Simulation summary

Si-doped stepped Mo(321) (one dopant atom on the Mo site 2.3 Å below the surface) was studied in rev-vdW-DF2 (remark: this method missed its lab check on pure metals), where its substitutional energy of Si at the Mo site (μ_Si and μ_Mo from the pure solids) equals -0.36 eV and its E<sub>seg</sub> (vs. equivalent site 4.0 Å deep, negative when this site is preferred) equals 0.00 eV. In_Al in NiAl(110) (Al/Ni-terminated, site depth 2.1 Å) was studied in RPBE on rescaled rev-vdW-DF2 geometries (remark: the same calculation in rev-vdW-DF2 missed its lab check on pure metals), where its formation energy of substitutional In at the Al site relative to InH<sub>3</sub>(g) − 3/2 H<sub>2</sub>(g) and Al(s) equals -0.06 eV and its E<sub>seg</sub> (vs. equivalent site 4.2 Å deep, negative when this site is preferred) equals 0.06 eV. Within rev-vdW-DF2, the Si-terminated IrSi(011) slab with Ni substituted at one Si site 1.5 Å below the surface (cell edges b₀ < a₀ < c₀) (remark: this method missed its lab check on pure metals) is found to have an energy of substituting an atom from ferromagnetic solid nickel for silicon, with the removed atom going to solid silicon of 2.32 eV and an E<sub>seg</sub> (vs. equivalent site 4.5 Å deep, negative when this site is preferred) of -0.35 eV. Within BEEF-vdW on rescaled rev-vdW-DF2 geometries, Ru(0001) with one Ru atom 4.2 Å below the surface replaced by P (remark: the same calculation in rev-vdW-DF2 missed its lab check on pure metals) is found to have a formation energy of substitutional P at the Ru site relative to PH<sub>3</sub>(g) − 3/2 H<sub>2</sub>(g) and Ru(s) of 0.37 eV. Within rev-vdW-DF2, substitutional F at a top-layer Al site of the Al-terminated θ-CuAl<sub>2</sub>(001) surface (relaxed F position: off-site) (remark: this method missed its lab check on pure metals; metastable, as the impurity lies lower away from the site) is found to have a F-for-Al substitutional energy with μ(F) = E(HF, gas) − ½E(H<sub>2</sub>, gas) and μ(Al) = E(solid Al) per atom of -1.37 eV and an E<sub>seg</sub> (vs. equivalent site 4.7 Å deep, negative when this site is preferred) of -1.61 eV. W(100) with one top-layer W atom replaced by Ti was studied in RPBE on rescaled rev-vdW-DF2 geometries (remark: the same calculation in rev-vdW-DF2 missed its lab check on pure metals), where its substitutional energy of Ti at the W site (μ_Ti and μ_W from the pure solids) equals -1.30 eV and its E<sub>seg</sub> (vs. equivalent site 4.6 Å deep, negative when this site is preferred) equals -0.88 eV. Within RPBE on rescaled rev-vdW-DF2 geometries, the Al-terminated Al<sub>3</sub>Ta(110) slab with Ru substituted at one Al site 5.3 Å below the surface (remark: the same calculation in rev-vdW-DF2 missed its lab check on pure metals) is found to have a substitutional energy of Ru at the Al site (μ_Ru and μ_Al from the pure solids) of 0.64 eV. Within r2SCAN+rVV10 on rescaled rev-vdW-DF2 geometries, Cu_Si in RhSi(011) (MnP type, Si termination, depth 2.6 Å) (cell edges b₀ < a₀ < c₀) (remark: the same calculation in rev-vdW-DF2 missed its lab check on pure metals) is found to have a substitutional energy of Cu at the Si site (μ_Cu and μ_Si from the pure solids) of 2.68 eV and an E<sub>seg</sub> (vs. equivalent site 4.2 Å deep, negative when this site is preferred) of 0.09 eV. Sn_Ni in NiSi(010) (Ni/Si-terminated, site depth 0.1 Å) (tin atom shifts off its nominal site on relaxing, crystal axes b < a < c) was studied in r2SCAN+rVV10 on rescaled rev-vdW-DF2 geometries (remark: the same calculation in rev-vdW-DF2 missed its lab check on pure metals; metastable, as a structure with a displaced host atom lies lower), where its substitution energy (Sn taken from solid α-Sn, Ni returned to ferromagnetic solid Ni) equals 0.28 eV and its E<sub>seg</sub> (vs. equivalent site 5.0 Å deep, negative when this site is preferred) equals -3.92 eV. Within RPBE on rescaled rev-vdW-DF2 geometries, Si-terminated tetragonal MoSi<sub>2</sub>(112) with Ti substituted for one first-layer Si atom (remark: the same calculation in rev-vdW-DF2 missed its lab check on pure metals) is found to have a substitutional energy of Ti at the Si site (μ_Ti and μ_Si from the pure solids) of -0.04 eV and an E<sub>seg</sub> (vs. equivalent site 4.4 Å deep, negative when this site is preferred) of -0.66 eV. Within rev-vdW-DF2, the Si-terminated ZrSi<sub>2</sub>(021) slab with B substituted at one Si site 5.6 Å below the surface (axes c < a < b) (remark: this method missed its lab check on pure metals) is found to have a formation energy of substitutional B at the Si site relative to BH<sub>3</sub>(g) − 3/2 H<sub>2</sub>(g) and Si(s) of -0.46 eV. the Al/Rh-terminated (110) face of RhAl with one phosphorus atom substituted at a top-layer aluminum site was studied in BEEF-vdW on rescaled rev-vdW-DF2 geometries (remark: the same calculation in rev-vdW-DF2 missed its lab check on pure metals), where its formation energy of substitutional P at the Al site relative to PH<sub>3</sub>(g) − 3/2 H<sub>2</sub>(g) and Al(s) equals 0.50 eV and its E<sub>seg</sub> (vs. equivalent site 4.3 Å deep, negative when this site is preferred) equals -1.49 eV. Al in place of one Si atom 3.5 Å below the Ni-terminated δ-Ni2Si(100) surface (axes b < a < c) was studied in r2SCAN+rVV10 on rescaled rev-vdW-DF2 geometries (remark: the same calculation in rev-vdW-DF2 missed its lab check on pure metals; the clean slab may be magnetic), where its substitutional energy of Al at the Si site (μ_Al and μ_Si from the pure solids) equals 0.19 eV. Within r2SCAN+rVV10 on rescaled rev-vdW-DF2 geometries, H_Sc in Al<sub>3</sub>Sc(111) (Al/Sc-terminated, site depth 4.9 Å) (H sits at the side of the vacancy, whose formation is included) (remark: the same calculation in rev-vdW-DF2 missed its lab check on pure metals) is found to have a substitution energy (H taken from gaseous ½ H2, Sc returned to solid Sc) of 3.11 eV. Rh(110) with one Rh atom 5.2 Å below the surface replaced by Ni was studied in BEEF-vdW on rescaled rev-vdW-DF2 geometries (remark: the same calculation in rev-vdW-DF2 missed its lab check on pure metals), where its energy of substituting an atom from ferromagnetic solid nickel for rhodium, with the removed atom going to solid rhodium equals 0.14 eV. S in place of one Si atom 1.5 Å below the Si-terminated CoSi2(111) surface was studied in rev-vdW-DF2 (remark: this method missed its lab check on pure metals; the thin clean slab is slightly more stable with its upper planes slid), where its incorporation energy of S in place of Si (vs. gaseous H<sub>2</sub>S less H<sub>2</sub> for S, crystalline Si for the removed atom) equals 0.67 eV and its E<sub>seg</sub> (vs. equivalent site 6.1 Å deep, negative when this site is preferred) equals -0.11 eV.